Relaxed structures from a DFT study of S on P's site in InP (F-43m)

They can include metastable forms and reference structures, such as a clean host or a free molecule. Learned potentials proposed many of the starting structures, and made any amorphous part.

A periodic cell (In128P127S, charge +1), relaxed in HSE06:
256
Lattice="-11.8044 11.8044 11.8044 11.8044 -11.8044 11.8044 11.8044 11.8044 -11.8044" pbc="T T T"
In 11.803 8.854 -8.854
In 8.853 11.805 -8.853
P 7.378 7.377 -7.375
P 13.278 7.378 -7.38
P 10.327 10.328 -7.379
In 5.902 5.902 -5.9
In 11.803 5.904 -5.903
In 8.853 8.854 -5.9
In 14.754 8.851 -5.903
In 5.902 11.805 -5.9
In 11.803 11.8 -5.902
In 8.848 14.754 -5.902
P 7.379 4.425 -4.427
P 13.278 4.429 -4.426
P 4.426 7.378 -4.427
P 10.328 7.378 -4.427
P 7.379 10.331 -4.427
P 13.278 10.326 -4.427
P 4.426 13.28 -4.427
P 7.374 16.23 -4.427
In 11.803 2.955 -2.952
In 8.853 5.902 -2.953
In 14.754 5.905 -2.95
In 5.902 8.854 -2.954
In 11.803 8.851 -2.951
In 8.854 11.806 -2.951
In 5.9 14.755 -2.951
In 2.953 17.706 -2.95
In 17.709 2.961 -2.948
P 7.376 1.477 -1.474
P 13.277 1.478 -1.473
P 4.425 4.426 -1.478
P 10.327 4.428 -1.474
P 16.23 4.429 -1.474
P 7.378 7.379 -1.478
P 13.278 7.378 -1.474
P 4.427 10.33 -1.478
P 10.329 10.33 -1.476
P 1.476 13.279 -1.474
P 7.378 13.281 -1.476
P 4.426 16.229 -1.474
P 1.478 19.181 -1.474
In 0 0.001 0.001
In 5.902 0.001 0.001
In 11.802 0.002 0.001
In 17.71 0.004 0.003
In 2.951 2.95 -0.004
In 8.853 2.951 -0.001
In 14.755 2.955 0.001
In 5.904 5.9 -0.01
In 11.803 5.902 0.001
In 2.948 8.856 -0.01
In 8.854 8.853 -0.004
In 14.754 8.851 0.001
In -0.001 11.805 -0.001
In 5.901 11.806 -0.004
In 2.95 14.754 0.001
In 0.004 17.707 0.001
In 5.9 17.706 0.001
P 1.474 -1.476 1.474
P 7.376 -1.474 1.477
P 13.277 -1.473 1.478
P -1.477 1.475 1.475
P 4.424 1.478 1.478
P 10.327 1.477 1.476
P 16.228 1.473 1.473
P 1.473 4.425 1.473
P 7.375 4.429 1.476
P 13.278 4.428 1.477
P 19.181 4.426 1.474
P -1.474 7.376 1.478
P 4.426 7.378 1.465
P 10.326 7.38 1.478
P 1.477 10.327 1.476
P 7.379 10.331 1.473
P -1.475 13.279 1.476
P 4.428 13.277 1.478
P 1.476 16.23 1.477
In 2.951 -0.004 2.95
In -0.002 2.95 2.95
In 5.906 2.948 2.947
In 17.706 2.95 2.95
In 2.952 5.903 2.93
In 8.856 5.898 2.948
In -0.004 8.858 2.948
In 5.901 8.853 2.93
In 11.808 8.853 2.95
In 2.946 11.808 2.947
In 8.854 11.806 2.95
In 5.901 14.76 2.95
In 11.803 -2.951 2.955
In 17.709 -2.948 2.961
In 8.853 -0.001 2.95
In 14.755 0.001 2.955
In 11.805 2.951 2.95
In 14.757 5.902 2.95
In -2.952 11.805 2.95
In -0.001 14.756 2.95
In -2.95 17.707 2.955
In 2.95 17.709 2.95
P 7.379 -4.427 4.425
P 13.278 -4.426 4.429
P 4.425 -1.478 4.425
P 10.327 -1.474 4.427
P 16.23 -1.474 4.429
P 1.473 1.473 4.424
P 7.375 1.476 4.428
P 13.278 1.477 4.427
P 19.181 1.474 4.425
P -1.479 4.424 4.424
P 4.41 4.428 4.428
P 10.328 4.429 4.429
P 16.231 4.425 4.425
P 1.476 7.361 4.428
P 7.376 7.394 4.428
P 13.282 7.379 4.425
P -1.476 10.327 4.428
P 4.442 10.328 4.428
P 10.331 10.331 4.424
P -4.426 13.279 4.427
P 1.477 13.279 4.429
P 7.379 13.283 4.424
P -1.475 16.23 4.427
P 4.427 16.234 4.425
In 5.957 5.847 5.847
In 2.896 8.908 5.847
In 5.902 -5.9 5.901
In 11.803 -5.903 5.904
In 8.853 -2.953 5.902
In 14.754 -2.95 5.905
In 5.904 -0.009 5.899
In 11.803 0.001 5.902
In 2.951 2.93 5.903
In 8.856 2.948 5.898
In 14.757 2.95 5.902
In -0.022 5.903 5.903
In 11.813 5.9 5.899
In 17.704 5.902 5.901
In -2.961 8.856 5.899
In 8.874 8.853 5.903
In -0.004 11.808 5.898
In 5.901 11.826 5.903
In -2.951 14.754 5.902
In 2.948 14.765 5.899
P 7.378 -7.375 7.377
P 13.277 -7.379 7.378
P 4.426 -4.427 7.378
P 10.328 -4.426 7.378
P 7.378 -1.478 7.378
P 13.278 -1.474 7.378
P -1.474 1.478 7.375
P 4.426 1.466 7.378
P 10.326 1.478 7.38
P 1.476 4.428 7.361
P 7.376 4.428 7.394
P 13.282 4.426 7.378
P -7.378 7.378 7.378
P -1.486 7.378 7.378
S 4.426 7.378 7.378
P 10.339 7.378 7.378
P -4.43 10.33 7.378
P 1.476 10.328 7.394
P 7.376 10.328 7.361
P -7.378 13.28 7.378
P -1.474 13.277 7.38
P 4.426 13.29 7.378
P 10.326 13.277 7.375
In 11.803 -8.854 8.854
In 8.853 -5.9 8.854
In 14.754 -5.903 8.851
In 5.902 -2.953 8.854
In 11.803 -2.95 8.851
In 2.948 -0.009 8.856
In 8.854 -0.004 8.853
In 14.754 0.001 8.851
In -0.004 2.948 8.858
In 5.901 2.93 8.852
In 11.808 2.95 8.853
In 2.895 5.846 8.909
In -2.961 5.9 8.856
In 8.874 5.903 8.852
In -5.905 8.854 8.854
In -0.022 8.853 8.852
In 5.957 8.909 8.908
In 11.813 8.856 8.856
In -8.852 11.805 8.854
In -2.956 11.806 8.853
In 2.951 11.826 8.852
In 8.856 11.808 8.858
In -5.902 14.755 8.851
P 13.278 -10.33 10.328
P 10.327 -7.379 10.328
P 7.379 -4.426 10.331
P 13.278 -4.427 10.326
P 4.427 -1.478 10.33
P 10.329 -1.476 10.33
P 1.477 1.476 10.327
P 7.38 1.473 10.331
P -1.476 4.429 10.327
P 4.443 4.428 10.328
P 10.331 4.425 10.331
P -4.43 7.379 10.33
P 1.476 7.395 10.328
P 7.376 7.361 10.327
P -7.378 10.331 10.331
P -1.479 10.331 10.331
P 4.41 10.328 10.328
P 10.328 10.327 10.327
P 7.375 13.279 10.327
In 8.853 -8.852 11.805
In 5.902 -5.9 11.805
In 11.803 -5.902 11.8
In 8.854 -2.951 11.805
In -0.001 -0.001 11.805
In 5.901 -0.004 11.805
In 2.946 2.948 11.808
In 8.854 2.95 11.806
In -2.952 2.951 11.805
In -0.004 5.898 11.808
In 5.901 5.903 11.826
In -8.852 8.854 11.805
In -2.956 8.853 11.805
In 2.951 8.853 11.826
In 8.856 8.858 11.808
P 4.426 -4.426 13.28
P 1.476 -1.474 13.279
P 7.378 -1.476 13.281
P -1.475 1.476 13.279
P 4.428 1.478 13.277
P -4.426 4.428 13.279
P 1.477 4.429 13.279
P 7.38 4.424 13.283
P -7.378 7.378 13.28
P -1.474 7.38 13.277
P 4.426 7.378 13.29
P 10.326 7.376 13.277
P 7.375 10.327 13.279
In 8.849 -5.902 14.754
In 5.9 -2.95 14.755
In 2.95 0.001 14.754
In -0.001 2.951 14.756
In 5.901 2.95 14.76
In -2.951 5.902 14.754
In 2.948 5.9 14.765
In -5.902 8.852 14.755
P 7.375 -4.427 16.23
P 4.426 -1.474 16.229
P 1.476 1.477 16.23
P -1.475 4.428 16.23
P 4.427 4.426 16.234
In 2.953 -2.95 17.706
In 0.004 0.001 17.707
In 5.9 0.001 17.706
In -2.951 2.955 17.707
In 2.95 2.95 17.708
P 1.478 -1.474 19.181

A periodic cell (In128P127S, charge +1), relaxed in DD-r2SCAN (10.3% exact exchange):
256
Lattice="-11.784 11.784 11.784 11.784 -11.784 11.784 11.784 11.784 -11.784" pbc="T T T"
In 11.783 8.839 -8.839
In 8.838 11.785 -8.837
P 7.366 7.364 -7.362
P 13.255 7.365 -7.366
P 10.31 10.31 -7.366
P 7.364 13.256 -7.366
In 5.892 5.891 -5.889
In 11.783 5.894 -5.892
In 8.839 8.839 -5.89
In 14.729 8.836 -5.893
In 5.892 11.785 -5.89
In 11.782 11.78 -5.891
In 8.833 14.729 -5.892
P 7.366 4.417 -4.419
P 13.255 4.421 -4.418
P 4.419 7.365 -4.419
P 10.31 7.365 -4.419
P 7.367 10.313 -4.419
P 13.255 10.308 -4.42
P 4.418 13.257 -4.419
P 7.362 16.202 -4.42
In 11.782 2.95 -2.946
In 17.678 2.956 -2.943
In 8.838 5.891 -2.948
In 14.728 5.894 -2.945
In 5.893 8.839 -2.948
In 11.783 8.836 -2.945
In 2.945 11.785 -2.948
In 8.839 11.785 -2.946
In 5.89 14.73 -2.945
In 2.948 17.675 -2.945
P 7.364 1.474 -1.472
P 13.254 1.476 -1.471
P 4.418 4.418 -1.476
P 10.309 4.42 -1.472
P 16.201 4.422 -1.472
P 7.366 7.366 -1.476
P 13.255 7.365 -1.471
P 4.42 10.312 -1.475
P 10.312 10.312 -1.474
P 1.473 13.256 -1.471
P 7.366 13.259 -1.474
P 4.418 16.201 -1.471
P 1.475 19.149 -1.472
In 0 0.001 0.001
In 5.892 0.001 0.001
In 11.782 0.002 0.002
In 17.68 0.004 0.004
In 2.946 2.945 -0.004
In 8.838 2.945 -0.001
In 14.729 2.95 0.001
In 5.895 5.889 -0.01
In 11.782 5.892 0.001
In 2.943 8.84 -0.01
In 8.839 8.838 -0.005
In 14.729 8.836 0
In -0.001 11.784 0
In 5.891 11.785 -0.004
In 2.945 14.729 0.002
In 0.004 17.677 0.001
In 5.889 17.676 0.001
P 1.471 -1.473 1.472
P 7.363 -1.472 1.475
P 13.254 -1.47 1.476
P 19.147 -1.475 1.473
P -1.474 1.472 1.472
P 4.416 1.476 1.476
P 10.309 1.474 1.474
P 16.2 1.471 1.471
P 1.47 4.417 1.47
P 7.363 4.421 1.474
P 13.255 4.42 1.474
P 19.148 4.418 1.471
P -1.471 7.363 1.475
P 4.419 7.365 1.463
P 10.308 7.367 1.475
P 1.475 10.309 1.474
P 7.367 10.313 1.47
P -1.473 13.256 1.474
P 4.421 13.254 1.476
P 1.473 16.202 1.475
In 5.892 -2.948 2.946
In 2.946 -0.004 2.945
In 8.838 -0.001 2.946
In -0.002 2.945 2.945
In 5.896 2.943 2.943
In 11.784 2.946 2.945
In 17.676 2.945 2.945
In 2.946 5.893 2.925
In 8.841 5.888 2.942
In 14.732 5.891 2.945
In -0.004 8.842 2.943
In 5.891 8.837 2.924
In 11.788 8.838 2.945
In -2.947 11.784 2.945
In 2.941 11.787 2.943
In 8.839 11.785 2.945
In -0.001 14.731 2.946
In 5.891 14.734 2.945
In 2.945 17.678 2.946
In 11.782 -2.946 2.951
In 17.679 -2.943 2.956
In 14.73 0.002 2.951
In -2.945 17.677 2.951
P 7.366 -4.419 4.418
P 13.255 -4.418 4.422
P 4.417 -1.475 4.418
P 10.309 -1.472 4.42
P 16.202 -1.471 4.422
P 1.47 1.47 4.417
P 7.362 1.474 4.421
P 13.255 1.474 4.42
P -1.477 4.417 4.416
P 4.402 4.42 4.42
P 10.31 4.421 4.421
P 16.203 4.417 4.417
P 1.474 7.348 4.42
P 7.364 7.382 4.42
P 13.259 7.366 4.418
P -1.473 10.309 4.421
P 4.435 10.31 4.42
P 10.314 10.313 4.417
P -4.418 13.256 4.42
P 1.474 13.256 4.421
P 7.367 13.26 4.417
P -1.472 16.202 4.42
P 4.419 16.205 4.418
In 5.947 5.837 5.837
In 2.89 8.893 5.837
In 5.892 -5.89 5.892
In 11.783 -5.892 5.894
In 8.838 -2.948 5.892
In 14.729 -2.945 5.895
In 5.893 -0.009 5.89
In 11.782 0.001 5.892
In 2.946 2.925 5.893
In 8.841 2.943 5.888
In 14.731 2.945 5.892
In -0.022 5.893 5.893
In 11.793 5.889 5.89
In 17.673 5.891 5.891
In -2.956 8.841 5.889
In 8.859 8.837 5.893
In -0.004 11.787 5.888
In 5.891 11.805 5.893
In -2.945 14.729 5.892
In 2.943 14.739 5.89
P 1.473 4.421 7.348
P 7.364 10.31 7.349
P 7.366 -7.362 7.364
P 13.255 -7.367 7.365
P 4.418 -4.419 7.365
P 10.31 -4.419 7.365
P 7.365 -1.475 7.366
P 13.255 -1.471 7.365
P -1.471 1.476 7.363
P 4.418 1.463 7.365
P 10.308 1.476 7.368
P 7.363 4.42 7.382
P 13.259 4.418 7.366
P -7.365 7.365 7.365
P -1.484 7.365 7.365
S 4.418 7.365 7.365
P 10.321 7.365 7.365
P -4.422 10.312 7.366
P 1.474 10.31 7.382
P -7.365 13.257 7.365
P -1.471 13.254 7.367
P 4.418 13.267 7.365
P 10.308 13.254 7.363
In 11.782 -8.839 8.838
In 8.838 -5.89 8.839
In 14.729 -5.893 8.836
In 5.892 -2.948 8.839
In 11.783 -2.945 8.836
In 2.942 -0.009 8.841
In 8.839 -0.004 8.838
In -0.004 2.943 8.842
In 5.89 2.925 8.838
In 11.788 2.945 8.838
In -2.956 5.889 8.841
In 8.859 5.893 8.837
In -5.895 8.839 8.839
In -0.022 8.837 8.837
In 11.793 8.841 8.841
In -8.836 11.785 8.838
In -2.951 11.785 8.838
In 2.946 11.805 8.837
In 8.841 11.787 8.843
In -5.892 14.729 8.836
In 2.889 5.837 8.894
In 5.947 8.893 8.893
P 13.255 -10.312 10.31
P 10.309 -7.366 10.31
P 7.366 -4.419 10.313
P 13.255 -4.42 10.308
P 4.419 -1.475 10.312
P 10.312 -1.474 10.313
P 1.474 1.474 10.309
P 7.367 1.47 10.314
P -1.473 4.421 10.309
P 4.435 4.42 10.31
P 10.313 4.417 10.314
P 7.363 7.349 10.31
P -4.423 7.366 10.312
P 1.473 7.382 10.31
P -7.365 10.313 10.313
P -1.477 10.313 10.314
P 4.402 10.31 10.31
P 10.31 10.309 10.309
P 7.363 13.257 10.309
In 8.838 -8.837 11.785
In 5.892 -5.89 11.784
In 11.782 -5.891 11.78
In 8.838 -2.946 11.785
In -0.001 -0.001 11.785
In 5.891 -0.004 11.786
In -2.947 2.946 11.785
In 2.941 2.943 11.788
In 8.839 2.945 11.786
In -0.004 5.888 11.788
In 5.89 5.893 11.806
In -8.836 8.839 11.785
In -2.951 8.838 11.786
In 2.946 8.838 11.806
In 8.841 8.842 11.788
P 4.418 -4.419 13.257
P 1.473 -1.472 13.256
P 7.366 -1.474 13.258
P -1.473 1.474 13.256
P 4.421 1.476 13.255
P -4.418 4.42 13.256
P 1.474 4.421 13.257
P 7.367 4.417 13.261
P -7.366 7.365 13.257
P -1.471 7.368 13.255
P 4.418 7.366 13.268
P 10.308 7.363 13.255
In 8.833 -5.892 14.728
In 5.889 -2.946 14.729
In 2.945 0.001 14.729
In -0.001 2.946 14.731
In 5.891 2.945 14.735
In -2.946 5.892 14.729
In 2.943 5.889 14.74
P 7.362 -4.42 16.201
P 4.418 -1.471 16.201
P 1.473 1.474 16.202
P -1.472 4.42 16.202
P 4.419 4.418 16.206
In 2.948 -2.945 17.675
In 0.004 0.001 17.677
In 5.89 0.001 17.676
In 2.945 2.945 17.678
In -2.945 2.95 17.677
P 1.475 -1.472 19.148

A periodic cell (In128P127S, charge +1), relaxed in r2SCAN:
256
Lattice="-11.8135 11.8135 11.8135 11.8135 -11.8135 11.8135 11.8135 11.8135 -11.8135" pbc="T T T"
In 11.812 8.861 -8.861
In 8.86 11.815 -8.859
P 7.384 7.383 -7.381
P 13.288 7.384 -7.385
P 10.335 10.336 -7.384
P 7.382 13.289 -7.384
In 5.907 5.906 -5.904
In 11.812 5.909 -5.907
In 8.861 8.861 -5.905
In 14.766 8.858 -5.907
In 5.907 11.815 -5.905
In 11.812 11.81 -5.906
In 8.855 14.766 -5.906
P 7.385 4.428 -4.43
P 13.288 4.432 -4.429
P 4.43 7.384 -4.43
P 10.336 7.384 -4.43
P 7.385 10.339 -4.43
P 13.288 10.334 -4.431
P 4.43 13.29 -4.43
P 7.38 16.243 -4.431
In 11.812 2.957 -2.954
In 17.722 2.963 -2.951
In 8.86 5.906 -2.955
In 14.765 5.909 -2.953
In 5.907 8.861 -2.956
In 11.812 8.858 -2.953
In 8.861 11.815 -2.953
In 5.904 14.766 -2.953
In 2.955 17.72 -2.952
P 7.382 1.478 -1.475
P 13.287 1.479 -1.474
P 4.429 4.429 -1.479
P 10.335 4.431 -1.475
P 16.242 4.432 -1.476
P 7.384 7.384 -1.479
P 13.288 7.383 -1.475
P 4.43 10.338 -1.479
P 10.338 10.338 -1.477
P 1.477 13.289 -1.475
P 7.384 13.292 -1.477
P 4.429 16.242 -1.474
P 1.479 19.196 -1.475
In 0 0.001 0.001
In 5.907 0.001 0.001
In 11.811 0.001 0.002
In 17.724 0.004 0.004
In 2.953 2.952 -0.004
In 8.86 2.953 -0.001
In 14.767 2.957 0.001
In 5.909 5.904 -0.01
In 11.812 5.906 0.001
In 2.95 8.863 -0.009
In 8.861 8.86 -0.004
In 14.766 8.858 0.001
In -0.001 11.814 0
In 5.906 11.815 -0.004
In 2.952 14.766 0.002
In 0.004 17.721 0.002
In 5.904 17.72 0.001
P 1.475 -1.477 1.476
P 7.382 -1.475 1.478
P 13.287 -1.474 1.48
P 19.195 -1.478 1.476
P -1.478 1.476 1.476
P 4.427 1.479 1.479
P 10.335 1.477 1.478
P 16.241 1.474 1.474
P 1.474 4.428 1.474
P 7.381 4.432 1.477
P 13.288 4.431 1.478
P 19.196 4.429 1.475
P -1.475 7.381 1.479
P 4.43 7.383 1.466
P 10.334 7.386 1.479
P 1.478 10.335 1.477
P 7.385 10.339 1.474
P -1.476 13.289 1.478
P 4.432 13.288 1.479
P 1.477 16.242 1.478
In 2.954 5.908 2.932
In 8.863 5.902 2.95
In -0.004 8.864 2.95
In 5.906 8.859 2.932
In 5.907 -2.955 2.953
In 11.812 -2.954 2.958
In 17.723 -2.95 2.963
In 2.953 -0.004 2.952
In 8.86 -0.001 2.953
In 14.767 0.001 2.958
In -0.002 2.952 2.952
In 5.911 2.95 2.95
In 11.814 2.953 2.953
In 17.72 2.952 2.952
In 14.768 5.906 2.953
In 11.817 8.86 2.952
In -2.955 11.814 2.953
In 2.949 11.817 2.95
In 8.861 11.815 2.952
In -0.001 14.768 2.953
In 5.906 14.771 2.953
In -2.952 17.721 2.958
In 2.952 17.722 2.953
P 7.385 -4.43 4.429
P 13.288 -4.429 4.433
P 4.429 -1.479 4.429
P 10.335 -1.475 4.431
P 16.242 -1.475 4.433
P 1.474 1.474 4.428
P 7.381 1.477 4.432
P 13.288 1.478 4.431
P -1.48 4.428 4.428
P 4.413 4.432 4.432
P 10.336 4.432 4.432
P 16.243 4.428 4.428
P 1.478 7.367 4.431
P 7.382 7.4 4.431
P 13.292 7.384 4.429
P -1.477 10.335 4.432
P 4.446 10.335 4.431
P 10.339 10.339 4.428
P -4.429 13.289 4.431
P 1.478 13.289 4.432
P 7.385 13.293 4.428
P -1.476 16.242 4.431
P 4.43 16.246 4.429
In 5.907 -5.904 5.906
In 11.812 -5.907 5.909
In 8.86 -2.955 5.907
In 14.766 -2.952 5.909
In 5.909 -0.009 5.904
In 11.812 0.001 5.907
In 2.954 2.932 5.908
In 8.863 2.95 5.903
In 14.768 2.953 5.906
In -0.022 5.908 5.908
In 5.962 5.852 5.852
In 11.823 5.904 5.904
In 17.717 5.906 5.906
In -2.964 8.863 5.904
In 2.898 8.915 5.852
In 8.881 8.859 5.908
In -0.004 11.817 5.903
In 5.906 11.834 5.908
In -2.953 14.766 5.907
In 2.95 14.776 5.904
P 7.384 -7.381 7.383
P 13.288 -7.385 7.384
P 4.429 -4.43 7.384
P 10.336 -4.43 7.384
P 7.384 -1.479 7.385
P 13.288 -1.475 7.384
P -1.475 1.48 7.381
P 4.429 1.467 7.384
P 10.334 1.48 7.386
P 1.477 4.432 7.367
P 7.382 4.431 7.4
P 13.292 4.429 7.385
P -7.384 7.383 7.384
P -1.488 7.384 7.384
S 4.43 7.383 7.384
P 10.347 7.383 7.384
P -4.433 10.338 7.384
P 1.477 10.335 7.4
P 7.382 10.335 7.367
P -7.384 13.29 7.383
P -1.475 13.287 7.386
P 4.43 13.3 7.384
P 10.334 13.288 7.381
In 11.812 -8.861 8.861
In 8.86 -5.905 8.861
In 14.766 -5.907 8.858
In 5.907 -2.956 8.861
In 11.812 -2.953 8.859
In 2.95 -0.009 8.863
In 8.861 -0.004 8.86
In 14.766 0.001 8.859
In 5.905 2.932 8.86
In -0.004 2.95 8.865
In 11.817 2.952 8.86
In -2.964 5.904 8.863
In 2.897 5.851 8.916
In 8.881 5.908 8.86
In -5.91 8.861 8.861
In -0.022 8.859 8.859
In 5.962 8.915 8.916
In 11.823 8.863 8.863
In -8.859 11.814 8.861
In -2.958 11.815 8.86
In 2.954 11.835 8.859
In 8.863 11.817 8.865
In -5.907 14.766 8.858
P 13.289 -10.338 10.336
P 10.335 -7.385 10.336
P 7.385 -4.43 10.339
P 13.289 -4.431 10.334
P 4.43 -1.479 10.338
P 10.337 -1.477 10.338
P 1.478 1.478 10.335
P 7.385 1.474 10.34
P -1.477 4.432 10.335
P 4.446 4.432 10.336
P 10.339 4.428 10.34
P -4.433 7.384 10.338
P 1.477 7.4 10.336
P 7.382 7.367 10.336
P -7.384 10.339 10.339
P -1.48 10.339 10.339
P 4.413 10.336 10.336
P 10.336 10.335 10.335
P 7.381 13.29 10.335
In 8.86 -8.859 11.814
In 5.907 -5.905 11.814
In 11.812 -5.906 11.809
In 8.861 -2.953 11.815
In -0.001 -0.001 11.814
In 5.906 -0.004 11.815
In -2.955 2.953 11.814
In 2.948 2.95 11.817
In 8.861 2.952 11.815
In -0.004 5.903 11.817
In 5.905 5.908 11.835
In -8.859 8.861 11.815
In -2.958 8.86 11.815
In 2.954 8.86 11.835
In 8.863 8.865 11.817
P 4.429 -4.43 13.29
P 1.477 -1.476 13.289
P 7.384 -1.477 13.291
P -1.476 1.478 13.29
P 4.432 1.479 13.288
P -4.429 4.431 13.289
P 1.478 4.432 13.29
P 7.385 4.428 13.294
P -7.384 7.384 13.291
P -1.475 7.386 13.288
P 4.43 7.384 13.301
P 10.334 7.381 13.288
In 8.855 -5.906 14.765
In 5.904 -2.953 14.766
In 2.952 0.001 14.766
In -0.001 2.953 14.768
In 5.906 2.952 14.771
In -2.953 5.907 14.766
In 2.95 5.904 14.777
P 7.38 -4.431 16.242
P 4.429 -1.475 16.242
P 1.477 1.478 16.242
P -1.476 4.431 16.243
P 4.43 4.429 16.246
In 2.955 -2.953 17.72
In 0.004 0.001 17.721
In 5.904 0.001 17.72
In -2.953 2.957 17.721
In 2.952 2.953 17.722
P 1.479 -1.476 19.196
